Calculated properties

| Crystal | Symmetry | Case | Functional | Remark | Result |
|---|---|---|---|---|---|
| tetragonal Ti3Ru2Cu | P4/mmm | +2.4% uniaxial strain along [001] | r2SCAN | - | volume 15 Å³/atom |
| Ni2In | Fd-3m | - | PET-OMat-S (machine-learned potential) | - | lowest optical-branch frequency at the BZ center (negative for an imaginary mode) 70.45 cm^-1 |
| tetragonal ScAg5As | P4/mmm | +1% biaxial strain in the (001) plane | LDA | - | volume 18 Å³/atom |
| cubic Mn4FeRu3Ni4Al4 | P-43m | - | AM05 | - | electronic density of states near the Fermi level (within about 0.4 eV) 0.754 states/eV per atom; spin polarization ratio near the Fermi energy 52.26 %; maximum atom-resolved spin moment 2.993 μB |
| monoclinic BaPdSn2 | C2/c | - | PET-MAD-S 1.6 (machine-learned potential) | - | volume 28 Å³/atom |
| tetragonal SrHg2Ga2 | P4/nmm | -2% biaxial strain in the (110) plane | r2SCAN | doubtful | electronic density of states near the Fermi level (within about 0.2 eV) 0.326 states/eV per atom |
| monoclinic SrGe3Te4 | Pm | - | WC | - | median ħω of optical transitions 2.073 eV |
| rhombohedral Ta6Al7 | R-3m | -2% uniaxial strain along [11-20] | EAM (force field) | - | E_strained − E_unstrained 2.160 meV/atom; uniaxial tensile stress (negative in compression) -1.983 GPa |
| trigonal In2ZrCl6 | P-31m | - | rev-vdW-DF2 | - | formation energy -1.5 eV/atom |
| monoclinic Pd8Ga2Bi | C2/m | on the lattice of Pd8Si2Bi | PBEsol | - | electronic density of states near the Fermi level (within about 0.4 eV) 0.438 states/eV per atom |
| orthorhombic InGaAl2N3P | Imm2 | - | r2SCAN | - | energy per atom referenced to the Cm atomic arrangement 6.631 meV/atom |
| In5AlP5Sb | P3m1 | +2% uniaxial strain along [1-100] | PBEsol | - | E_strained − E_unstrained 2.283 meV/atom; uniaxial tensile stress (negative in compression) 1.550 GPa |
| rhombohedral ScInS2 | R3m | at 2 GPa | HSE06 | - | calculated VBM–CBM gap 0.7 eV |
| tetragonal FeCu12In3 | P4/mmm | - | MACE-MPA-0 (machine-learned potential) | without LO-TO splitting | highest phonon wavenumber at q = 0 (without LO–TO splitting) 221 cm^-1 |
| trigonal Al6NP4As | P3m1 | - | r2SCAN | - | electron effective mass m* 0.28 m₀ |
| scheelite-type YVO4 | I41/a | - | HSE06 | doubtful | electron effective mass m* 2.91 m₀ |